DFT results

crystal	symmetry	functional	result
orthorhombic Au2Ga9Y3	Immm, orthorhombic	DFT (r2SCAN)	ħω_p 4.15 eV; RMS Fermi velocity 6.72 ×10⁵ m/s; interconnect figure of merit ρλ 20.5 ×10⁻¹⁶ Ω m²; minimum plasma frequency 3.27 eV; ħω_p (max) 4.64 eV; product of bulk resistivity and mean free path (ρ_0λ) along the optimal axis 17.8 ×10⁻¹⁶ Ω m²
Rb3As2Cl9	P-3m1	r²SCAN+rVV10	formation energy from the elements -1.55 eV per atom